rev-vdW-DF2 run on reaction Ir(EtCp)(chd)* → Ir(EtCp)* + chd* on Ir(211) precovered with 5.5 H per nm², 1.82 nm² cell, chd: 1,3-cyclohexadiene (remark: this method missed its lab check on clean surfaces' barriers; DFT didn't follow the whole path; the saddle is mainly another motion than the bond's breaking) finished: transition-state energy relative to the gas-phase reactant = -2.07 eV